Computed values

We ran r2SCAN on Ag<sub>7</sub>Zn<sub>2</sub>GaSn<sub>2</sub> (space group Cmmm, #65) and found that its reflectivity for light of wavelength 450 nm is 67 %, its reflectivity for light of wavelength 550 nm is 76 %, its reflectivity for light of wavelength 633 nm is 79 % and its reflectivity for light of wavelength 650 nm is 79 %. We ran r2SCAN+rVV10 on Cs<sub>2</sub>TeSe<sub>8</sub> (space group P-1, #2) and found that its theoretical minimum vertical gap between the valence and conduction bands is 0.56 eV and its theoretical band gap including spin-orbit coupling is 0.16 eV. When Rb<sub>3</sub>Ho(PO<sub>4</sub>)<sub>2</sub> (space group P-3m1, #164) is calculated with r2SCAN, the cell volume per atom is 16.1 Å3/atom. We ran r2SCAN on Y<sub>3</sub>MgC (space group Pm-3m, #221) and found that its optical absorption per unit volume of a small spherical particle in water between 400 and 700 nm is 15 μm²/μm³ and its optical absorption per unit volume of a small spherical particle in water between 700 and 1350 nm is 6.5 μm²/μm³. We ran r2SCAN on Pd6As (space group P4/mmm) and found that its plasma frequency is 4.54 eV, its v<sub>F</sub>,rms is 4.62 ×10⁵ m/s, its resistivity–mean free path product (ρλ) is 11.8 ×10⁻¹⁶ Ω m², its minimum plasma frequency is 4.17 eV, its maximum plasma energy ħω_p is 4.71 eV and its ρλ along the most favorable axis is 11.3 ×10⁻¹⁶ Ω m². When Na<sub>2</sub>CdZn<sub>2</sub>O<sub>4</sub> (space group C2/m, #12) is calculated with r2SCAN, the ΔE<sub>f</sub> is -1.49 eV per atom. When LaYCu<sub>2</sub>As<sub>4</sub> (space group P4mm, #99) is calculated with r2SCAN, the cell volume per atom is 19.8 Å3/atom. When CaBi<sub>2</sub>O<sub>6</sub> (space group P-31m, #162) is calculated with r2SCAN, the CBM effective mass is 0.40 mₑ. When ScInGeBr<sub>6</sub> (space group P312, #149) is calculated with r2SCAN+rVV10, the ΔE<sub>f</sub> is -1.19 eV per atom. We ran r2SCAN+rVV10 on C18H20CuN6O8 (space group P-1) and found that its copper site moment is 0.72 Bohr magnetons. We ran r2SCAN on KPdU<sub>2</sub>S<sub>4</sub> (space group Cmcm, #63) and found that its cell volume per atom is 23.8 Å3/atom. When Sr<sub>2</sub>LaNi<sub>4</sub>Ga<sub>2</sub> (space group C2/m, #12) is calculated with r2SCAN, the gallium 4s occupation number per atom is 1.4, the barycentre of the filled part of the Ga 4s band referenced to the Fermi energy is -6.81 eV, the gallium 4p occupation number per atom is 2.7 and the barycentre of the filled part of the Ga 4p band referenced to the Fermi energy is -2.57 eV. When AuSn<sub>5</sub>P<sub>4</sub> (space group I4/mmm, #139) is calculated with r2SCAN, the avg. Bader charge (Au) is -0.78 e, the avg. Bader charge (Sn) is 0.89 e and the avg. Bader charge (P) is -0.92 e. We ran r2SCAN+U+rVV10 on Na<sub>2</sub>InVCl<sub>6</sub> (space group P1, #1) and found that its occupied Cl 3p band centre relative to the VBM is -2.95 eV. When NiSnTe<sub>4</sub> (space group P2/m, #10) is calculated with r2SCAN+rVV10, the avg. Bader charge (Ni) is 0.11 e, the avg. Bader charge (Sn) is 0.78 e and the avg. Bader charge (Te) is -0.22 e. We ran HSE06 on Cu<sub>2</sub>WTe<sub>4</sub> (space group I-42m, #121) and found that its theoretical minimum vertical gap between the valence and conduction bands is 1.30 eV, its theoretical band gap including spin-orbit coupling is 0.93 eV and its theoretical lowest direct bandgap including spin-orbit interaction is 1.19 eV.